Computed values

Task: estimate the DFT (r2SCAN) result for ScSbS$_3$(201) (#62).
Answer: surface formation energy 0.45 J m⁻²

Task: estimate the DFT (r2SCAN) result for the (112) surface of Zr2Si3 (I-4m2).
Answer: surface formation energy 1.70 J m⁻²

Q: What does r²SCAN+rVV10 give for HfPbS$_3$(100) (#62)?
A: The surface formation energy is 0.73 J m⁻².

Q: What does DFT (r2SCAN) give for Hg$_2$As$_3$P(102) (#4)?
A: The surface formation energy is 0.23 J m⁻².

Q: What does r²SCAN+rVV10 give for Zn$_4$Sb$_2$Te$_3$(111) (#18) (remark: may be polar)?
A: The surface formation energy is 0.51 J m⁻².

Q: What does r²SCAN+rVV10 give for Cu$_2$BaKSb$_2$(121) (#58)?
A: The surface formation energy is 0.70 J m⁻².

Q: What does r²SCAN+rVV10 give for Bi$_2$AlCs$_3$(101) (#71)?
A: The surface formation energy is 0.26 J m⁻².

Q: What does r²SCAN+rVV10 give for GaInS$_2$(0001) (#186)?
A: The surface formation energy is 0.13 J m⁻².

Q: What does DFT (LDA) give for BiPb$_3$InHg(21$\bar{3}$0) (#174)?
A: The surface formation energy is 0.44 J m⁻².

Task: estimate the DFT (r2SCAN) result for BaTeF(112) (#129).
Answer: surface formation energy 0.19 J m⁻²

Q: What does r²SCAN+rVV10 give for NF$_3$(10$\bar{2}$) (#2)?
A: The surface formation energy is 0.10 J m⁻².

Task: estimate the DFT (r2SCAN) result for the (0001) surface of Li6LaSb3 (R-3m) (remark: may be polar).
Answer: surface formation energy 0.57 J m⁻²

Q: What does r²SCAN+rVV10 give for Ge$_4$Re$_3$Te$_3$(411) (#229)?
A: The surface formation energy is 1.35 J m⁻².

Q: What does DFT (r2SCAN) give for PbRa$_2$(110) (#225)?
A: The surface formation energy is 0.37 J m⁻².

Task: estimate the DFT (r2SCAN) result for the (201) surface of Nb12Ge3Sb (Fm-3).
Answer: surface formation energy 2.12 J m⁻²

Q: What does DFT (r2SCAN) give for ScS(20$\bar{2}$1) (#194)?
A: The surface formation energy is 1.10 J m⁻².

Q: What does r²SCAN+rVV10 give for the (201) surface of TeSeO4 (Pbam)?
A: The surface formation energy is 0.54 J m⁻².

Q: What does DFT (r2SCAN) give for SnGe$_2$O$_6$(100) (#136)?
A: The surface formation energy is 1.18 J m⁻².

Q: What does DFT (r2SCAN) give for Ga$_4$Ag$_4$Ba$_3$(107) (#71)?
A: The surface formation energy is 0.62 J m⁻².

Task: estimate the r²SCAN+rVV10 result for the (011) surface of TiReO4 (P2/c).
Answer: surface formation energy 1.69 J m⁻²

Task: estimate the r²SCAN+rVV10 result for Ga$_3$OBr$_5$(101) (#2).
Answer: surface formation energy 0.14 J m⁻²

Task: estimate the r²SCAN+rVV10 result for PbSr$_3$Te$_4$(310) (#221).
Answer: surface formation energy 0.52 J m⁻²

Q: What does DFT (r2SCAN) give for the (111) surface of In3SnO6 (Ia-3)?
A: The surface formation energy is 0.49 J m⁻².

Task: estimate the DFT (r2SCAN) result for Mg$_2$CaBa$_2$As$_2$F$_4$(105) (#139).
Answer: surface formation energy 0.47 J m⁻²

Q: What does DFT (r2SCAN) give for AlIrSi(100) (#41)?
A: The surface formation energy is 2.41 J m⁻².

Q: What does DFT (r2SCAN) give for OsFeNbTaSb$_2$(100) (#25) (spin-restricted) (remark: may be polar)?
A: The surface formation energy is 2.12 J m⁻².

Q: What does DFT (r2SCAN) give for fischesserite AuAg$_3$Se$_2$(211)?
A: The surface formation energy is 0.44 J m⁻².

Task: estimate the r²SCAN+rVV10 result for PrK$_2$SbS$_4$(010) (#8).
Answer: surface formation energy 0.61 J m⁻²

Task: estimate the r²SCAN+U result for AuCu$_8$Ag$_3$O$_6$(10$\bar{1}$) (#12) (remark: may be polar).
Answer: surface formation energy 0.60 J m⁻²

Task: estimate the r²SCAN+U result for a K2ZnV2O7(001) slab (P-421m).
Answer: surface formation energy 0.38 J m⁻²

Task: estimate the DFT (r2SCAN) result for the (211) surface of B2 WMo (Pm-3m).
Answer: surface formation energy 3.43 J m⁻²

Q: What does DFT (r2SCAN) give for PbRaF$_6$(111) (#67) (remark: may be polar)?
A: The surface formation energy is 0.69 J m⁻².